Simulation summary

[HSE] La7LuO48Sb8Ti8 (P312): net magnetic moment = 0.00 μB per atom